First-principles data

## H4SnNBr3 (R3)
r2SCAN+rVV10 results
formation energy: -0.75 eV per atom

## ordered Ge0.1Sn0.9 (R3m)
PET-OMat-S (machine-learned potential) results
formation energy: 0.02 eV per atom

## CoGeSi (F-43m)
N12 results
formation energy: -0.43 eV per atom

## Na2SrPbI6 (R3)
LDA results
remark: doubtful: it includes the strain energy of another functional's geometry
formation energy: -1.48 eV per atom

## Al6P5As (P-4m2)
PBEsol results
formation energy: -0.55 eV per atom

## CaTiO3 (R-3)
r2SCAN results
formation energy: -3.40 eV per atom
expt.: CaTiO3 (Pnma): formation enthalpy = -1660.6 kJ/mol (298 K)

## CdHg2ZnTe2S2 (Amm2)
LDA results
formation energy: -0.35 eV per atom

## Ag2GaBTeSe3 (P1)
vdW-DF3-opt2 results
remark: doubtful: it includes the strain energy of another functional's geometry
formation energy: -0.18 eV per atom

## Ba2CdSb2 (Cmc21)
SCAN results
remark: doubtful: it includes the strain energy of another functional's geometry
formation energy: -1.01 eV per atom

## Ag4Zn2Al (Cmmm)
r2SCAN results
formation energy: 0.01 eV per atom

## K2NaLiTe2 (P-4m2)
r2SCAN results
formation energy: -1.22 eV per atom

## CsNaLi4AsP (Pmm2)
r2SCAN+rVV10 results
formation energy: -0.62 eV per atom

## Rb2NaLiZn2O4 (Cm)
AM05 results
formation energy: -1.43 eV per atom

## Ag3AlIn2Te6 (C2)
LDA results
formation energy: -0.22 eV per atom

## Sc4HfCu (P4/mmm)
HSE06 results
remark: doubtful: it includes the strain energy of another functional's geometry
formation energy: -0.06 eV per atom

## Hf3S4Se2 (P3m1)
LAK results
remark: doubtful: it includes the strain energy of another functional's geometry
formation energy: -1.72 eV per atom